r2SCAN+rVV10 predicts that hexagonal 4H-SiC(11-20), initially bare, with H adsorbed at 11.2 per nm² (A = 1.07 nm² per surface cell) (remark: from a provisional projection) has a back-bond strength as mean ICOHP before modification, Si–C bonds that stay intact at surface Si bonding to 1 added H of -8.52 eV and a mean ICOHP per intact Si–C back bond in the modified surface, surface Si carrying 1 added H of -7.08 eV.